According to WC, Ag$_{8}$Al in C2/m, monoclinic (remark: doubtful) has a density of states within about 0.2 eV of the Fermi energy of 0.248 states/eV per atom.